DFT results

Crystal, Case, Functional, Remark, Mean bond length of N bound to 5 cations (at the face with the higher vacuum level) [Å], Mean Bader charge of N bound to 5 cations (at the face with the higher vacuum level) [e], Mean bond length of O bound to 3 cations (at the face with the higher vacuum level) [Å], Mean Bader charge of O bound to 3 cations (at the face with the higher vacuum level) [e]
"free-standing α-Al2O3(0001) slab (corundum, R-3c) with 8 cation layers", "Miller indices based on a 4.8 × 4.8 × 13.0 Å unit cell, replacement of 3 O with 2 N, 1 such per 20 Å² cell on each surface", r2SCAN+rVV10, not checked against measurements; it may have no barrier to the lower form; only metastable, 1.95, -2.40, 1.82, -1.65